Crystal	Case	Theory	Remark	TS energy vs. gas-phase reactant [eV]
reaction Ru(tmm)(CO)3* → Ru(tmm)(CO)2* + CO* on Ru(10-15) precovered with 8.9 CO per nm²	1.69 nm² cell, tmm: trimethylenemethane	r²SCAN+rVV10//rev-vdW-DF2	the same calculation in rev-vdW-DF2 missed its lab check on clean surfaces' barriers	-3.53